[Meep, on r2SCAN] Zr3Ag4Zn2 in I4/mmm: wire-grid extinction ratio at 365 nm = 24.2 dB, wire-grid transmittance at 365 nm = 65 %
[Meep, on r2SCAN+rVV10] CaPtP in Pmc21: wire-grid extinction ratio at 365 nm = 24.5 dB, wire-grid transmittance at 365 nm = 66 %
[Meep, on r2SCAN] Sc3Mo4 in I4/mmm: wire-grid extinction ratio at 365 nm = 37.7 dB, wire-grid transmittance at 365 nm = 65 %
[Meep, on r2SCAN] Ni2PtGa in P4/mmm: wire-grid extinction ratio at 365 nm = 24.2 dB, wire-grid transmittance at 365 nm = 66 %
[Meep, on r2SCAN+rVV10 with the gap of HSE06] Cu2ZnSnTe2Se2 in C2: wire-grid extinction ratio at 365 nm = 14.9 dB, wire-grid transmittance at 365 nm = 74 %
[Meep, on r2SCAN] La2Te5 in Cmcm: wire-grid extinction ratio at 365 nm = 21.7 dB, wire-grid transmittance at 365 nm = 68 %
[Meep, on r2SCAN] Li4Ba3Bi4 in Immm: wire-grid extinction ratio at 365 nm = 37.2 dB, wire-grid transmittance at 365 nm = 64 %
[Meep, on r2SCAN] Th4BS3 in Cmmm: wire-grid extinction ratio at 365 nm = 14.0 dB, wire-grid transmittance at 365 nm = 65 %
[Meep, on r2SCAN] LaRuSi2 in P21/m: wire-grid extinction ratio at 365 nm = 29.5 dB, wire-grid transmittance at 365 nm = 65 %
[Meep, on r2SCAN] BaBiSb in P21/m: wire-grid extinction ratio at 365 nm = 25.6 dB, wire-grid transmittance at 365 nm = 65 %
[Meep, on r2SCAN+U with the gap of HSE06] Ca4Y2Al7Cr2SiO24 in P1: wire-grid extinction ratio at 365 nm = 3.2 dB, wire-grid transmittance at 365 nm = 82 %
[Meep, on r2SCAN] Dy2Sc in P63/mmc: wire-grid extinction ratio at 365 nm = 23.3 dB, wire-grid transmittance at 365 nm = 66 %
[Meep, on r2SCAN+rVV10] NbRh8 in I4/mmm: wire-grid extinction ratio at 365 nm = 35.7 dB, wire-grid transmittance at 365 nm = 76 %
[Meep, on r2SCAN+rVV10 with the gap of HSE06] CuAu-ordered In0.5Al0.5As in P-4m2: wire-grid extinction ratio at 365 nm = 25.3 dB, wire-grid transmittance at 365 nm = 66 %
[Meep, on r2SCAN] Y2CH in R-3m: wire-grid extinction ratio at 365 nm = 21.3 dB, wire-grid transmittance at 365 nm = 66 %
[Meep, on r2SCAN+rVV10] Ta2VSe6 in P-31m, gap: HSE06, wavelength: 365, period: 100, width: 30, height: 150: wire-grid extinction ratio at 365 nm = 14.7 dB, wire-grid transmittance at 365 nm = 73 %
[Meep, on r2SCAN+rVV10] MnIrO4 in Cmmm: wire-grid extinction ratio at 365 nm = 13.3 dB, wire-grid transmittance at 365 nm = 62 %
[Meep, on r2SCAN] Er3Tl in Pnma, gap: HSE06, wavelength: 365, period: 100, width: 30, height: 150: wire-grid extinction ratio at 365 nm = 17.2 dB, wire-grid transmittance at 365 nm = 63 %
[Meep, on r2SCAN] ThCo2Ge2 in I4/mmm: wire-grid extinction ratio at 365 nm = 31.0 dB, wire-grid transmittance at 365 nm = 65 %
[Meep, on r2SCAN] Ba2PdSi3 in Fmmm: wire-grid extinction ratio at 365 nm = 26.5 dB, wire-grid transmittance at 365 nm = 65 %
[Meep, on r2SCAN] CaLa2In3 in P4/mmm: wire-grid extinction ratio at 365 nm = 22.6 dB, wire-grid transmittance at 365 nm = 66 %
[Meep, on r2SCAN] Ca3AgZn in P21/m: wire-grid extinction ratio at 365 nm = 7.3 dB, wire-grid transmittance at 365 nm = 48 %
[Meep, on r2SCAN] IrAg7 in Fm-3m: wire-grid extinction ratio at 365 nm = 19.3 dB, wire-grid transmittance at 365 nm = 64 %
[Meep, on r2SCAN+rVV10] BaTi4Se8 in R-3m: wire-grid extinction ratio at 365 nm = 13.8 dB, wire-grid transmittance at 365 nm = 76 %